In6N2P3As (space group P3m1) was studied in DFT-PBEsol, where its ΔE_f equals 0.03 eV/atom.
orthorhombic Ti₂MoAl₂ (space group Amm2, #38) was studied in DFT-PBEsol, where its ΔE_f equals -0.25 eV/atom.
rhombohedral ScCuS₂ (space group R3̄m, #166) was studied in DFT-PBEsol, where its ΔE_f equals -1.22 eV/atom.
triclinic Cu₂InAlS₂Se₂ (space group P1, #1) was studied in MACE-MPA-0 (machine-learned potential), where its ΔE_f equals -0.59 eV/atom.
Within PET-MAD-S 1.6 (machine-learned potential), cubic Nb₃Ru (space group Fm3̄m, #225) is found to have a ΔE_f of -0.20 eV/atom.
Within vdW-DF3-opt2, tetragonal InLa₂ (space group I4/mmm, #139) is found to have a ΔE_f of -0.35 eV/atom.
Within MACE-MPA-0 (machine-learned potential), monoclinic Hf₅InPt₄ (space group C2/m, #12) is found to have a ΔE_f of -0.81 eV/atom.
hexagonal TaAs₂ (tantalum diarsenide) (space group P6₄22, #181) was studied in DFT (r2SCAN), where its ΔE_f equals -0.07 eV/atom.
cubic MnIrTe (space group F4̄3m, #216) was studied in hybrid DFT (HSE06), where its ΔE_f equals -0.36 eV/atom.
tetragonal W₅Al (space group P4/mmm, #123) was studied in LAK (remark: doubtful: it includes the strain energy of another functional's geometry), where its ΔE_f equals 0.12 eV/atom.
Within DFT-PBEsol, CdSn3S4 (space group P4/mmm) is found to have a ΔE_f of -0.47 eV/atom.
Within DFT-PBEsol, tetragonal Rh₂CuInB (space group P4/mmm, #123) is found to have a ΔE_f of -0.28 eV/atom.
monoclinic Na₄HCl₂Br (space group P2/m, #10) was studied in vdW-DF-cx, where its ΔE_f equals -1.62 eV/atom.
rhombohedral ScNaTe₂ (space group R3m, #160) was studied in mBEEF, where its ΔE_f equals -1.30 eV/atom.
Within hybrid DFT (HSE06), KCdSbBrCl5 (space group P1) is found to have a ΔE_f of -1.24 eV/atom.
Within DFT (r2SCAN), Zr2ZnN (space group R-3m) is found to have a ΔE_f of -1.09 eV/atom.
monoclinic Nb₄Ta₃TiSi₄ (space group C2/m, #12) was studied in DFT (r2SCAN), where its ΔE_f equals -0.54 eV/atom.
rhombohedral AuCd₂Ga (space group R3m, #160) was studied in r2SCAN+SOC, where its ΔE_f equals -0.03 eV/atom.
Within DFT-PBEsol, tetragonal Hf₂VIn (space group P4/mmm, #123) is found to have a ΔE_f of -0.09 eV/atom.
Within MACE-MPA-0 (machine-learned potential), rhombohedral Ge₄SnSSe₄ (space group R3m, #160) is found to have a ΔE_f of -0.26 eV/atom.
In5Al2As4Bi3 (space group R3m) was studied in DFT (r2SCAN), where its ΔE_f equals -0.21 eV/atom.
tetragonal AgCuZnAl (space group P4mm, #99) was studied in DFT-PBEsol, where its ΔE_f equals -0.12 eV/atom.
Within DFT-PBEsol, tetragonal LuSc₃N₄ (space group P4/mmm, #123) is found to have a ΔE_f of -2.04 eV/atom.
MoTlOCl4 (space group C2) was studied in r2SCAN+rVV10, where its ΔE_f equals -1.43 eV/atom.